Computed values

At the DFT (r2SCAN) level, lutetium molybdenum oxide (Lu2MoO6) [No. 15] shows an electronic permittivity of 4.58, an ionic permittivity of 13.4, a refractive index of 2.14, a birefringence of 0.087, a reflectance below the gap of 0.132 and an electronic polarisability of 14.2 Å³ per formula unit.
According to DFT (r2SCAN), yttrium copper antimonide (Y3Cu3Sb4) [No. 220] has an electronic permittivity of 22.6, an ionic permittivity of 7.99, a refractive index of 4.75, a birefringence of 0.000, a reflectance below the gap of 0.425 and an electronic polarisability of 45.9 Å³ per formula unit.
According to hybrid DFT (HSE06), TiGeF6 [No. 225] has an electronic permittivity of 2.59, a refractive index of 1.61, a birefringence of 0.000, a reflectance below the gap of 0.055 and an electronic polarisability of 11.4 Å³ per formula unit.
According to r2SCAN+rVV10 and HSE06, C2H3MnN9O [P21/c] has an electronic permittivity of 3.00, an ionic permittivity of 1.79, a refractive index of 1.73, a birefringence of 0.285, a reflectance below the gap of 0.072 and an electronic polarisability of 14.9 Å³ per formula unit.